Calculated properties

rubidium lithium protactinium selenide (Rb2Li2PaSe4) (No. 12); r2SCAN+rVV10; magnitude of the Pa spin magnetic moment with spin-orbit coupling 0.90 μ_B